{"formula": "Ni₃Si", "sg": "Pm3̄m, no. 221", "case": "K on the Ni site", "xc": "PBEsol on r2SCAN geometries", "remark": "not checked against measurements", "K impurity formation energy, referenced to bulk K and bulk Ni [eV]": 6.81}
{"formula": "α-cristobalite SiO2(101) with 4.9 OCH3 per nm²", "case": "Br atom (bonded to C of the surface; accepting an H bond from O) of reacted HBr (split into CH3Br (with CH3 from the slab, with no bond to the surface) and H (on O)), coverage 0.61 per nm²", "xc": "r2SCAN ΔSCF on r2SCAN+rVV10 geometries", "remark": "not checked against measurements; other products may be lower", "Br 3d5/2 binding energy shift relative to Br bonded to H in gas-phase HBr [eV]": -1.95, "initial-state component of the Br 3d5/2 binding energy shift with respect to Br bound to H in gaseous HBr [eV]": -0.50, "Br 3d5/2 BE shift due to final-state effects, referenced to Br bound to H in HBr vapor [eV]": -1.45}
{"formula": "4H-SiC", "sg": "P6₃mc, no. 186", "case": "complex of Ti on the Si site and interstitial C, 4H polytype, charge +1, spin 1/2, on the quasi-cubic site of Si, about Cs symmetry, nucleus: C with 1 C at 1.29 Å, 2 Si at 1.89 Å and 1 Ti at 2.31 Å, with the most spin", "xc": "HSE", "remark": "this charge is never the stable one", "principal ¹³C hyperfine coupling constant of smallest magnitude [MHz]": 3.78, "intermediate-magnitude principal value of the ¹³C hyperfine tensor [MHz]": 3.87, "largest-magnitude principal value of the ¹³C hyperfine tensor [MHz]": 87.6, "core spin-polarisation contribution to the ¹³C Fermi contact term [MHz]": -31.4}
{"formula": "Si on Ga's site near the interface of amorphous SiO2 on amorphous InGaZnO4", "case": "3.0 Å into the amorphous InGaZnO4 from interface 2, at a site bonded to 4 O, Fermi level at the VBM of amorphous InGaZnO4, against Si and α-Ga", "xc": "HSE", "remark": "one site in one model; a hybrid's energy for a metal is a doubtful reference; not checked against measurements", "formation energy of the defect with charge q = +1 [eV]": -5.33}
{"formula": "a-In-Ga-O (cation ratio In:Ga = 1:5)", "case": "O atom (bonded to 3 Ga; 2.65 Å from the defect) at interstitial H (charge -1; as a hydroxyl; nearest metals Ga at 2.5 Å, Ga at 2.5 Å, Ga at 2.6 Å, Ga at 2.6 Å and Ga at 3.0 Å)", "xc": "HSE06 on r2SCAN geometries", "remark": "such values missed their lab check; a learned potential made the glass; metals trap two of the electrons, and in HSE06 such forms are almost never as stable as charge +1", "NQCC C_Q for ¹⁷O [MHz]": 5.71}
{"formula": "volume diffusion of oxygen in tungsten", "xc": "GGA-PBEsol", "remark": "the same calculation in r2SCAN missed its lab check", "Arrhenius activation energy for diffusion, including any point-defect formation term [eV]": 0.20}
{"formula": "amorphous In-Ga-Zn-O (In:Ga:Zn = 1:2:1)", "case": "In atom (with a share of the trapped electrons; neighbours O at 2.14, 2.20, 2.25, 2.26 and 2.27 Å; nearest metal Ga at 2.81 Å; 2.0 Å from the defect) at an O vacancy with one H 3.9 Å away (charge -1; as H on metal; the missing O was bonded to 1 In, 2 Ga and 1 Zn; the metals nearest to the vacant site are Ga at 1.8 Å, In at 2.0 Å, In at 2.2 Å, Zn at 2.5 Å and In at 3.2 Å)", "xc": "HSE06 on r2SCAN geometries", "remark": "such values missed their lab check, which had only other elements; a learned potential made the glass; the structure isn't a minimum in HSE06; metals trap two of the electrons, and in HSE06 such forms are almost never as stable as charge +1; the sign means little, as η is near 1", "¹¹⁵In quadrupolar coupling constant C_Q [MHz]": -111, "η (EFG)": 1}
{"formula": "Mo₃Si", "sg": "Pm3̄n, no. 223", "case": "interstitial Pd diffusion", "xc": "r²SCAN", "net atomic charge of Pd from Bader analysis, lowest-energy state [e]": -1.62, "μ(Pd) in the lowest-energy state [μ_B]": 0, "defect-induced volume change upon relaxation, lowest-energy state [Å^3]": 23.1, "minimum Pd-Si distance in the ground state [angstrom]": 2.11, "minimum Pd-Mo distance in the ground state [angstrom]": 2.48}